Computed values

With r²SCAN, we obtain for near-interface N_O in an a-HfO2/a-InGa3Zn2O8 stack (a-InGa3Zn2O8 side, 0.1 Å from interface 1, local coordination 2 Hf + 1 In) (remark: one site in one model; shallow levels aren't counted; includes a wider rearrangement of the stack; a more oxidized form may be more stable) a stable charge state at the VBM of amorphous InGa3Zn2O8 of 5 e and a charge state of lowest formation energy at the conduction band minimum of amorphous InGa3Zn2O8 of 3 e.